Calculated properties

H2 Mg4 O5 (space group P-3m1) by HSE06 -> calculated band gap 6.23 eV
orthorhombic VPO4 (space group Cmcm) by r²SCAN+U -> net magnetization 0.00 μ_B/atom
Fe2 O5 Sr2 (space group Fmmm) by r²SCANh -> net magnetization 0.00 μ_B/atom
Hg2SiTe4 (space group I-4), Sb on Te's site by the study of a defect (r²SCAN+rVV10, against HSE06's band edges) -> E_form (mid-gap Fermi level, growth conditions favoring the defect) 0.69 eV
orthorhombic perovskite CaIrO3 by r²SCAN -> G-modulus 71 GPa, Young's modulus E 191 GPa
G-type Pr2Si2O7, ion: Cu, by: interstitial, directions: 3 by HSE06 (on a learned potential's structures, which DFT didn't relax again where its forces were small, with any size correction from that potential's own relaxations, and in HSE06's lattice) (remark: here with no correction for the supercell's size) -> 3D migration barrier of interstitial Cu (HSE06) 1.6 eV
Nb1 Pd2 Pt1 (space group I4/mmm) by r²SCAN -> net magnetization 0.00 μ_B/atom
B1 Hf2 In1 (space group P63/mmc), non-spin-polarized by r²SCAN -> E_form -0.51 eV per atom
SnGeTe2 (space group Pm), interstitial C by the study of a defect (r²SCAN+rVV10, against HSE06's band edges) -> E_form (mid-gap Fermi level, growth conditions favoring the defect) 2.45 eV, formation energy of the interstitial with the Fermi level at midgap, referenced to the pure element 2.45 eV
Ca3 O7 Pd2 (space group Cmc21) by r²SCAN -> G-modulus 63 GPa, Young's modulus E 165 GPa
Au8 Sb1 Zn2 (space group C2/m), (112) face by r²SCAN -> E_vac − E_F 4.89 eV
HfZr5N5 (space group C2/m), interstitial Co by r²SCAN (remark: with one N atom pushed out of its site) -> change in cell volume induced by one extra cobalt atom 10.8 Å³